DFT results

transition-state theory on rev-vdW-DF2//r²SCAN+rVV10 run on TiN(111), with a full layer of O in the places of the next N, and H on one O in three, reaction O-H* + MoO2Br2 → O-MoOBr2(OH)*, 0.93 nm² cell, gas at 10 Pa (remark: this method missed its lab check on sticking probabilities; crowded by its periodic images; the adsorbed molecule is an ion) finished: log k (base 10, k in s⁻¹) for the surface reaction from the adsorbed state at 250 °C = 12.4, log10 of the forward rate per site in s⁻¹ at 250 °C, ignoring the reverse reaction = 4.1
optB88-vdW on rev-vdW-DF2 geometries run on bare Cu(111) substrate, ordered monolayer of the phosphonic acid C11H26NO3P (R-PO(OH)2 → RPO3H* + ½ H2, R = 11-aminoundecyl), packing density 3.64 molecules/nm², 1 per supercell (remark: not checked against measurements; noisy by about 0.05 eV) finished: substrate workfunction (WF) before SAM deposition = 5.08 eV
LAK ΔSCF on r²SCAN geometries run on a-In-Zn-O (cation ratio In:Zn = 1:3), O atom (neighbours Zn at 2.03 Å (which has 5 O), In at 2.04 Å (5 O), Zn at 2.05 Å (4 O), Zn at 2.11 Å (4 O); 2.87 Å from the defect) at interstitial H (charge -1; as H on metal; nearest metals Zn at 1.7 Å, Zn at 1.8 Å, In at 2.7 Å, Zn at 2.7 Å and Zn at 2.9 Å) (remark: not checked against measurements; a learned potential made the glass; usually not the lowest form at this charge; without the cell's charged background, about 0.2 eV higher per unit of positive charge) finished: ΔEB(O 1s) with respect to the pristine-film O average = 0.11 eV
HSE06 on r²SCAN geometries run on InGaZnO4 (R3m) containing 1.4×10²¹ cm⁻³ of Al_Ga defects (11.1% of Ga sites), periodically doped crystal, Ga and Zn segregated by layer, neutral dopants, cell held at the pristine r2SCAN size and shape, no spin-orbit interaction (remark: not checked against measurements) finished: VBM shift upon doping, with host-core alignment = 0.000 eV, spectral weight PKm(k) of the valence band edge state = 99 %, Al character of the VBM = 0.1 %, doping-induced conduction band edge shift (aligned at the host cores) = 0.048 eV, unfolded weight at the conduction band edge Ec = 100 %, projection of the CBM state onto Al = 1.0 %
r²SCAN-D4//ωB97X-D3(BJ) run on gas-phase dissociative ionization e⁻ + Sr(C5Me5) → Sr⁺ + C5Me5 + 2 e⁻ (remark: not checked against measurements) finished: thermochemical threshold at 0 K = 8.19 eV
HSE06 run on Si, S_{Si}–Sn_{Si}, net spin moment: 1 μB for charge +1, 0 μB for charge 0 (remark: from an extrapolated curve; such barriers missed their lab check, and real ones can be far lower) finished: classical barrier to electron trapping by the defect in charge state +1, from configuration-coordinate curves = 0.73 eV
transition-state theory on HSE06-D3(BJ)//r²SCAN+rVV10 run on a-Al2O3 with a surface OH coverage of 7.2 per nm², B2H6 adsorbed, slab cell with a surface area of 1.11 nm² (remark: not checked against measurements; includes a surface proton's move; one patch of a glass that a learned potential made; the slab has a lower form) finished: Arrhenius activation energy for molecular desorption (250 °C) = 0.45 eV, 150 °C rate constant for desorption as the intact molecule, as log10(k/s⁻¹) = 9.7, 250 °C rate constant for desorption as the intact molecule, as log10(k/s⁻¹) = 10.8, 350 °C rate constant for desorption as the intact molecule, as log10(k/s⁻¹) = 11.5, 450 °C rate constant for desorption as the intact molecule, as log10(k/s⁻¹) = 11.9
RPBE//r²SCAN+rVV10 run on pristine Ir(111) surface, reaction N2H4 → NHNH2* + H* (dissociative adsorption), lateral cell area of 1.02 nm² (remark: not checked against measurements) finished: adsorption energy before reaction (negative if bound) = -0.62 eV, energy of the product relative to the separated reactants = -0.47 eV, best-site reaction energy, separated reactants to product (best of the sites found) = -0.75 eV